monoclinic Ca2CrRuO6 (space group P21/c) was studied in r2SCAN, where its enthalpy of formation equals -2.38 eV/atom.
tetragonal CuIn2AsTe2 (space group I-4m2) was studied in HSE06, where its enthalpy of formation equals -0.40 eV/atom.
Within r2SCAN+rVV10, monoclinic Y(OH)3 (space group P21) is found to have an enthalpy of formation of -2.12 eV/atom. When Y(OH)3 (P63/m) is measured, the formation enthalpy is -338 kcal/mol.
Within r2SCAN, rhombohedral Ti3TaC2N2 (space group R-3m) is found to have an enthalpy of formation of -1.41 eV/atom.
tetragonal SnH4 (space group I4/mmm) was studied in rev-vdW-DF2, where its enthalpy of formation equals 0.42 eV/atom.
Within HSE06+D3, LuBiO2Se (space group Cmcm) is found to have an enthalpy of formation of -2.11 eV/atom.
Within r2SCAN, rhombohedral NaAg4F5 (space group R-3m) is found to have an enthalpy of formation of -1.52 eV/atom.
Within PBE0, double perovskite Ba2CdWO6 is found to have an enthalpy of formation of -2.44 eV/atom.
Within PBE, triclinic Na4SnO4 (space group P-1) is found to have an enthalpy of formation of -1.52 eV/atom.
Be5B12 (space group R3m) was studied in r2SCANh, where its enthalpy of formation equals 0.14 eV/atom.
Within r2SCAN, tetragonal ordered Na0.5Li0.5BF4 (space group I-4) is found to have an enthalpy of formation of -3.13 eV/atom.
Within PBE, cubic LaRhTe (space group F-43m) is found to have an enthalpy of formation of -1.12 eV/atom.
LiBaAs (space group P-6m2) was studied in HSEsol, where its enthalpy of formation equals -1.10 eV/atom.
Within HSEsol, double perovskite Cs2NaInCl6 is found to have an enthalpy of formation of -1.83 eV/atom.
monoclinic LaInF6 (space group C2) was studied in r2SCAN, where its enthalpy of formation equals -3.60 eV/atom.
orthorhombic FeSbOF6 (space group Imma) was studied in r2SCAN+U, where its enthalpy of formation equals -2.28 eV/atom.
Within r2SCAN, tetragonal Pd2VGa (space group I4/mmm) is found to have an enthalpy of formation of -0.47 eV/atom.
Within r2SCAN, orthorhombic NpBC (space group Cmcm) is found to have an enthalpy of formation of -0.48 eV/atom.
rhombohedral CdIBr (space group R-3) was studied in PBE, where its enthalpy of formation equals -0.75 eV/atom.
Within r2SCAN+U, trigonal RbVMoCl6 (space group P3m1) is found to have an enthalpy of formation of -1.60 eV/atom.
Within r2SCAN+U, FeVO(PO4) (space group C2/c) is found to have an enthalpy of formation of -2.33 eV/atom.
triclinic Y2Hf2O7 (space group P1) was studied in r2SCAN, where its enthalpy of formation equals -3.84 eV/atom.
Ba2Ac3As4 (space group P-3m1) was studied in r2SCAN, where its enthalpy of formation equals -1.55 eV/atom.
Within r2SCAN+rVV10, orthorhombic BaSb2O4 (space group Pbcn) is found to have an enthalpy of formation of -1.97 eV/atom.
cubic BPO4 (space group P-43n) was studied in r2SCAN, where its enthalpy of formation equals -2.46 eV/atom.
RbCoCl3 (space group P63/mmc) was studied in r2SCAN+U+rVV10, where its enthalpy of formation equals -1.57 eV/atom.
tetragonal CaIr2H4 (space group I41/a) was studied in r2SCAN, where its enthalpy of formation equals -0.31 eV/atom.
tetragonal LaOsAs (space group P4/nmm) (treated as non-magnetic) was studied in PBE, where its enthalpy of formation equals -0.58 eV/atom.
KSnP (space group P63mc) was studied in HSEsol, where its enthalpy of formation equals -0.39 eV/atom.
Within r2SCAN+rVV10, monoclinic Ba2SiTe4 (space group P21/m) is found to have an enthalpy of formation of -1.28 eV/atom.
Within r2SCAN, monoclinic La2CuNiO6 (space group P21/c) is found to have an enthalpy of formation of -2.38 eV/atom.
Within optB86b-vdW, (H3O)Br·H2O (space group P1) is found to have an enthalpy of formation of -0.86 eV/atom.